DFT results

* Al4 Sr1 (No. 139), dilute Fe impurity: DFT (r2SCAN) (remark: it replaces Al; with a chemical potential of -0.2 eV for the replaced atom) heat of solution from its element 0.28 eV
* La4Rh3 (I-43d), dilute Sn solute: DFT (r2SCAN) (remark: it replaces Rh; with a chemical potential of -1.44 eV for the replaced atom) heat of solution from its element -1.10 eV
* Nb2B3 (Cmcm), dilute S solute: DFT (r2SCAN) (remark: it replaces Nb; with a chemical potential of -1.39 eV for the replaced atom) heat of solution from its element 2.64 eV
* Al9 Co2 Sr1 (No. 191), dilute Cu impurity: DFT (r2SCAN) (remark: it replaces Co; with a chemical potential of -1.75 eV for the replaced atom) heat of solution from its element -0.35 eV